Simulation summary

| Formula | System | Method | Remark | O–O bond length [angstrom] | Highest harmonic vibrational frequency of the defect atoms (host fixed) [1/cm] | Mean q_Bader of that O [e] |
|---|---|---|---|---|---|---|
| interstitial O in amorphous InGaZnO4 | charge 0, as a peroxide ion, with O bonded to Ga at 1.88 Å, Zn at 1.98 Å, and O bonded to Zn at 2.02 Å, In at 2.45 Å | r2SCAN meta-GGA | a learned potential made the glass | 1.486 | 856 | -0.71 |
| interstitial O2 molecule in 10:1:1 amorphous In-Ga-Zn oxide (ratio In:Ga:Zn) | charge -1, as a superoxide ion, with O bonded to In at 2.39 Å, In at 2.42 Å, and O bonded to Zn at 2.13 Å, In at 2.38 Å | r2SCAN meta-GGA | a learned potential made the glass | 1.328 | 1147 | -0.41 |
| O interstitial in 2:1:1 (In:Ga:Zn) amorphous In-Ga-Zn oxide | charge 0, as a peroxide ion, with O bonded to In at 2.19 Å, In at 2.19 Å, and O bonded to Zn at 1.94 Å, Zn at 2.04 Å | r2SCAN meta-GGA | a learned potential made the glass | 1.478 | 892 | -0.71 |
| self-trapped-hole peroxide state (q = +2) in amorphous In2O3 | charge +2, as a peroxide ion, with O bonded to In at 2.18 Å, In at 2.31 Å, In at 2.44 Å, and O bonded to In at 2.25 Å, In at 2.26 Å, In at 2.51 Å | r2SCAN meta-GGA | a learned potential made the glass | 1.513 | 815 | -0.74 |